Computed values

formula & space group & system & method & remark & result & expt. \\
\hline
TaPd$_2$ intermetallic & I4/mmm & (001) facet, slab thickness = 4.2 Å & optB88-vdW & - & DOS near E$_F$ (about ±0.2 eV) 1.372 states/eV per atom & - \\
Nb$_2$Ir$_2$In intermetallic & P4/mbm & (101) facet, slab thickness = 9.6 Å & MGGAC & - & DOS near E$_F$ (about ±0.2 eV) 0.670 states/eV per atom & - \\
Cd$_3$S$_2$Se(010) & Cc & slab thickness = 3.6 Å & HSEsol & - & electron affinity χ 3.50 eV & - \\
SnZrGeSiO$_8$ & P1 & - & DFT (r2SCAN) & doubtful & hole conductivity effective mass (directional harmonic mean) 4.285 m_0 & - \\
ZnCd2Hg4STe6 & Cm & - & hybrid DFT (HSE06) & - & mixing energy relative to Cd$_3$Hg$_4$STe$_6$ and Zn$_3$Hg$_4$STe$_6$ in the Cm structure -2.425 meV atom⁻¹ & - \\
CoSn$_8$ intermetallic & P-62m & (10-10) facet, slab thickness = 6.9 Å & DFT-PBEsol & - & work function Φ 4.18 eV & - \\
RbK2P & Fm-3m & (110) surface, 8.4 Å film & DFT (r2SCAN) & - & E$_{surf}$ 0.35 J m⁻² & - \\
rutile-type silicon dioxide(001) & - & slab thickness = 9.4 Å & DFT (r2SCAN) & - & ionisation energy 7.01 eV & SiO2 (amorphous): ionisation energy 9.4 eV \\
Ti$_3$MoCu$_2$ intermetallic & P4/mmm & (110) facet, slab thickness = 6.7 Å & DFT (LDA) & - & calculated band gap 0.00 eV & - \\
Ga2GeO5 & Cmcm & (010) surface, 9.8 Å film & DFT (r2SCAN) & - & calculated band gap 2.89 eV & - \\
Ti$_5$RuFe$_4$ intermetallic & P4/mmm & - & MACE-MPA-0 (machine-learned potential) & - & E$_f$ -0.47 eV atom⁻¹ & - \\
cubic antiperovskite K$_3$OBr & - & sulfur on the oxygen site ($\mathrm{S_{O}}$), 12.5% S substitution & PBE0 & - & calculated maximum gap around the Fermi energy 2.832 eV; calculated HOMO-LUMO energy gap ΔE$_{HL}$ 2.832 eV & - \\